First-principles data

* C$_{20}$F$_{14}$N$_4$ in P$\bar{1}$, at 3 gigapascals: r2SCAN+D3(BJ) a 6.496 angstrom, lattice parameter b 7.693 angstrom, c 8.281 angstrom, calculated density 2.308 g/cm3, nearest-neighbor distance averaged over all atoms 1.332 angstrom, mean first-shell distance at the F site 1.321 angstrom
* tin dioxide (SnO$_2$) in Fd$\bar{3}$m: DFT-PBEsol effective mass of electrons 0.32 m_e; vs experimental value: SnO2 (P42/mnm): electron mass = 0.3 m_e (density-of-states)